Calculated properties

compound & space group & system & theory & result \\
\hline
Mn & R-3m & +1% biaxial strain in the (0001) plane & MS-B86bl & electronic density of states near the Fermi level (within about 0.2 eV) 1.322 states/eV per atom; average vF 2.877 10⁵ m/s; E_strained − E_unstrained 2.769 meV/atom; average in-plane stress (tensile positive) 5.307 GPa \\
rock-salt ZrP & - & - & PET-OMAD-S (machine-learned potential) & compression modulus 139 GPa \\
ordered Cs₁.₅Li₁.₅As & R-3m & - & HSE06 & computed electronic band gap 1.7 eV \\
SrMgTe₂ & R-3m & - & LDA & effective mass of electrons 0.31 m0 \\